Computed values

We ran anisotropic Eliashberg theory in PBEsol on TiNbIn (P63/mmc) and found that its superconducting transition temperature from anisotropic Eliashberg theory is 0.0 K.
When CuPd2Mg (I4/mmm, tetragonal) is calculated with anisotropic Eliashberg theory in PBEsol, the superconducting transition temperature from anisotropic Eliashberg theory is 0.0 K.
We ran anisotropic Eliashberg theory in PBEsol on HfSiTe (hafnium silicon telluride) (P4/nmm, tetragonal) and found that its superconducting transition temperature from anisotropic Eliashberg theory is 0.0 K.
We ran anisotropic Eliashberg theory in PBEsol on B2 BeRh and found that its superconducting transition temperature from anisotropic Eliashberg theory is 0.6 K.
We ran anisotropic Eliashberg theory in PBEsol on BaAuGe (P-6m2) and found that its superconducting transition temperature from anisotropic Eliashberg theory is 6.9 K.
We ran anisotropic Eliashberg theory in PBEsol on BaC (C2/m, monoclinic) and found that its superconducting transition temperature from anisotropic Eliashberg theory is 0.0 K.
We ran anisotropic Eliashberg theory in PBEsol on ordered RaSr0.5Ca0.5 (F-43m, cubic) and found that its superconducting transition temperature from anisotropic Eliashberg theory is 0.1 K.
We ran anisotropic Eliashberg theory in PBEsol on ZnBeSc (Imma, orthorhombic) and found that its superconducting transition temperature from anisotropic Eliashberg theory is 2.2 K.
We ran anisotropic Eliashberg theory in PBEsol on Zn3Ru (P63/mmc, hexagonal) and found that its superconducting transition temperature from anisotropic Eliashberg theory is 0.2 K.
When Co4ScYSi2B2 (P4/mmm, tetragonal) is calculated with anisotropic Eliashberg theory in PBEsol, the superconducting transition temperature from anisotropic Eliashberg theory is 0.0 K.
We ran anisotropic Eliashberg theory in PBEsol on SnPtYb (P-62m, hexagonal) and found that its superconducting transition temperature from anisotropic Eliashberg theory is 0.0 K.
We ran anisotropic Eliashberg theory in PBEsol on GaTlMg2 (Fm-3m, cubic) and found that its superconducting transition temperature from anisotropic Eliashberg theory is 2.3 K.
When TaNbC2 (R-3m) is calculated with anisotropic Eliashberg theory in PBEsol, the superconducting transition temperature from anisotropic Eliashberg theory is 8.9 K.
When Zr2Ge (I4/mcm) is calculated with anisotropic Eliashberg theory in PBEsol, the superconducting transition temperature from anisotropic Eliashberg theory is 0.0 K.
When CuTiS2 (R3m) is calculated with anisotropic Eliashberg theory in PBEsol, the superconducting transition temperature from anisotropic Eliashberg theory is 3.8 K.
When Bi2PbAc (P4/mmm, tetragonal) is calculated with anisotropic Eliashberg theory in PBEsol, the superconducting transition temperature from anisotropic Eliashberg theory is 3.1 K.
We ran anisotropic Eliashberg theory in PBEsol on Zn2Pd3TiH (P4/mmm, tetragonal) and found that its superconducting transition temperature from anisotropic Eliashberg theory is 0.2 K.
We ran anisotropic Eliashberg theory in PBEsol on NbHfCN (P4/mmm, tetragonal) and found that its superconducting transition temperature from anisotropic Eliashberg theory is 10.0 K.
We ran anisotropic Eliashberg theory in PBEsol on KHg2-type Al2Sr and found that its superconducting transition temperature from anisotropic Eliashberg theory is 0.0 K.
When Hg2NiLa (Cmcm, orthorhombic) is calculated with anisotropic Eliashberg theory in PBEsol, the superconducting transition temperature from anisotropic Eliashberg theory is 0.0 K.
When Li4Sr3Sb4 (Immm) is calculated with anisotropic Eliashberg theory in PBEsol, the superconducting transition temperature from anisotropic Eliashberg theory is 0.0 K.
We ran anisotropic Eliashberg theory in PBEsol on BeZrB (P63/mmc, hexagonal) and found that its superconducting transition temperature from anisotropic Eliashberg theory is 1.0 K.
We ran anisotropic Eliashberg theory in PBEsol on Y2AsTe3 (P-4m2) and found that its superconducting transition temperature from anisotropic Eliashberg theory is 0.1 K.
We ran anisotropic Eliashberg theory in PBEsol on ZrGe3 (Cmcm, orthorhombic) and found that its superconducting transition temperature from anisotropic Eliashberg theory is 0.2 K.